| Crystal | Space group | Method | Net moment [μB/atom] |
|---|---|---|---|
| NiNSe | P2_1/c | r²SCAN+rVV10 | 0.00 |
| TaMnPt6 | P4/mmm | r²SCAN | 0.00 |
| C22H22CuN8O4 | P-1 | r²SCAN+rVV10 | 0.02 |
| Sr2GdCu2IrO8 | P4/mmm | r²SCAN | 0.00 |
| KNiPaO4 | Imma | r²SCAN+U | 0.00 |
| Ag3BrCl4 | Cc | r²SCAN+rVV10 | 0.00 |
| MoNi4Pd2 | P1 | r²SCAN | 0.14 |
| FePdPt2O6 | Cmmm | r²SCAN+U | 0.00 |